Simulation summary

dried amorphous SiO2, with strained, exposed Si and 1.4 free OH per nm², C atom (bonded to 2 H, O and C) of intact adsorbed EtOH, coverage 0.69 per nm² | r²SCAN+rVV10 (remark: one small patch, and a learned potential made the glass; the surface is metastable, as it has a lower form) | bond length C-H 1.09 Å | bond length C-O 1.48 Å | bond length C-C 1.50 Å | height above the adsorbate-free surface's top heavy atom 0.6 Å
amine-functionalized monoclinic HfO₂(001) bearing 3.8 bridging NH₂ and 3.8 bridging OH groups per square nanometer, C atom (in C2H3O2; bonded to 3 H and C) of reacted acetic acid (split into C2H3O2 (on Hf) and H (on N)), surface coverage 0.95 nm⁻² | r²SCAN+rVV10 (remark: the surface is metastable, as it has a lower form; other products may be lower) | bond length C-H 1.09 Å | bond length C-C 1.50 Å | height above the adsorbate-free surface's top heavy atom 1.9 Å
amorphous Al2O3 with 7.2 OH per nm², C atom (bonded to H, O and 2 C) of intact adsorbed iPrOH, coverage 0.90 per nm² | r²SCAN+rVV10 (remark: one small patch, and a learned potential made the glass; the surface is metastable, as it has a lower form) | bond length C-H 1.09 Å | bond length C-O 1.47 Å | bond length C-C 1.51 Å | height above the adsorbate-free surface's top heavy atom 0.5 Å
bare Ru(0001), C atom (bonded to 3 H and Si; one of 3 alike) of intact adsorbed SiMe3(OEt), coverage 0.99 per nm² | r²SCAN+rVV10 (remark: at best metastable, as a reacted form is lower) | bond length C-H 1.09 Å | bond length C-Si 1.87 Å | height above the adsorbate-free surface's top heavy atom 5.2 Å